formula, case, functional, remark, result
"substrate-free HfO2 film 2 cation layers thick, cut parallel to the (111) plane of the monoclinic P21/c crystal", bare, r²SCAN+rVV10, not checked against measurements, "out-of-plane distance between metal-ion layers 1 and 2, numbered from each free surface and averaged over the two 2.776 angstrom"
"slab model of the tetragonal ZrO2 (110) surface (P42/nmc, free-standing, 6 cation layers)", "indexed on a 3.6 × 3.6 × 5.2 Å cell, with 1 × (O replaced by NH) on each face per 26 Å² cell", r²SCAN+rVV10, not checked against measurements; it may have no barrier to the lower form; only metastable, "out-of-plane distance between metal-ion layers 1 and 2, numbered from each free surface and averaged over the two 2.564 angstrom; out-of-plane distance between metal-ion layers 2 and 3, numbered from each free surface and averaged over the two 2.577 angstrom; out-of-plane distance between metal-ion layers 3 and 4, numbered from each free surface and averaged over the two 2.556 angstrom"